We ran ωB97M-V/SMD//B3LYP-D4 on the first transition state in the aqueous cleavage of the Hf-O bond of Hf(OH)F2-OHf(OH)3 (a cluster model of HfO2) by F⁻ (3 further explicit waters, etchant at 1 mol/L, a path on which the metal first binds the new group; at this point: Hf-F forms) and found that its WBI(Hf–O_leaving) is 0.51, its intrinsic atomic orbital partial charge on the central hafnium atom is 1.87 e, its net atomic charge of the leaving O from IAO population analysis is -0.82 e and its forming-bond Hf–F Wiberg index is 0.04.